Calculated properties

Within HSE, Mg3MoN4 (Pmn2_1) (remark: doubtful) is found to have a hole mass (harmonic mean over directions) of 1.576 m_e.

Au3InSn3 (R-3) was studied in GGA-PBEsol, where its energy of formation equals -0.11 eV/atom.

TaMoReSe6 (Cm) was studied in HSE06+D3(BJ), where its theoretical smallest direct gap equals 1.371 eV.

NbIr (P4/mmm) (-2.4% biaxial strain in the (100) plane, other dimensions held) was studied in PET-MAD-S 1.6 (machine-learned potential), where its energy relative to the unstrained cell equals 30.74 meV/atom and its mean in-plane stress, positive in tension equals -13.32 GPa.

Within HSE, MgGeO3 (R-3) (R-3 order with 62% unlike pairs) is found to have an energy relative to the R-3 order with 25% unlike pairs of 173.8 meV/atom.

Within SevenNet-0 (machine-learned potential), Ta3Au5 (P4/mmm) (remark: without LO-TO splitting) is found to have a top optical phonon of 153 cm-1.

Al3Ag2Cu2 (I4mm) (on the lattice of Co3Ag2Cu2) was studied in r²SCAN, where its density of states within about 0.2 eV of the Fermi level equals 0.247 states/eV per atom.

Within MACE-MPA-0 (machine-learned potential), MoCo5Si4 (P4/mmm) is found to have a shear modulus (Hill average) of 97.58 GPa, a Young's modulus (Hill average) of 259.2 GPa, an elastic constant C11 of 319.6 GPa, an elastic constant C12 of 197.2 GPa, an elastic constant C13 of 217.9 GPa and an elastic constant C33 of 372.4 GPa.

Within rVV10, C10H6N2O4 (P-1) (at 4.5 GPa) (remark: doubtful: the cell isn't fully relaxed; without LO-TO splitting) is found to have a top optical phonon of 3228 cm-1.

Within r²SCAN, Ti3Si5C8 (P3m1) (+1% biaxial strain in the (11-20) plane) is found to have an energy relative to the unstrained cell of 2.980 meV/atom and a mean in-plane stress, positive in tension of 4.280 GPa.

La5InSe4 (I4/m) (+2% uniaxial strain along [110]) was studied in PET-OMat-S (machine-learned potential), where its energy relative to the unstrained cell equals 2.213 meV/atom and its uniaxial stress, positive in tension equals 1.201 GPa.

ZrTeSe (P-3m1) (on the lattice of PdTeSe) was studied in r²SCAN, where its density of states within about 0.4 eV of the Fermi level equals 0.308 states/eV per atom.

LaFe4Al8 (I4/mmm) (-2.25% biaxial strain in the (001) plane) was studied in TM, where its theoretical band gap equals 0.00 eV.

Ag3PtGa3Ge2 (P-62m) was studied in r²SCAN (remark: doubtful), where its density of states within about 0.2 eV of the Fermi level equals 0.322 states/eV per atom.

Within r²SCAN, TlGaF6 (R-3) (on the lattice of InGaF6) (remark: doubtful) is found to have a hole mass (harmonic mean over directions) of 2.691 m_e.

C4H5BrClN3 (P-1) was studied in HSE06+D3(BJ) (remark: doubtful), where its hole mass (harmonic mean over directions) equals 1.657 m_e.